First-principles data

1. Bi₂MgO₄ [C2/m, #12]: r2SCAN meta-GGA lattice constant a 10.31 Å, lattice constant b 3.365 Å, lattice constant c 6.701 Å, density 7.994 g/cm³, mean distance to the nearest neighbour 2.100 Å, β of the conventional cell 115.2 °
2. Ga₃InAs₂Sb₂ [Amm2, #38], at 2 GPa: r2SCAN meta-GGA lattice constant a 4.216 Å, lattice constant b 8.391 Å, lattice constant c 11.93 Å, density 5.644 g/cm³, mean distance to the nearest neighbour 2.528 Å, shortest distance from Ga to its first shell of neighbours 2.462 Å
3. Ga₂O₃ [Pbcn, #60]: HSE06 hybrid DFT lattice constant a 7.349 Å, lattice constant b 4.991 Å, lattice constant c 5.105 Å, density 6.648 g/cm³, mean distance to the nearest neighbour 1.934 Å, shortest distance from O to its first shell of neighbours 1.929 Å; vs observed: Ga2O3 (α, R-3c): density = 6480 kg/m³
4. AlNi₂ [Cmc2₁, #36]: r2SCAN meta-GGA lattice constant a 2.582 Å, lattice constant b 8.118 Å, lattice constant c 6.660 Å, density 6.870 g/cm³, mean distance to the nearest neighbour 2.439 Å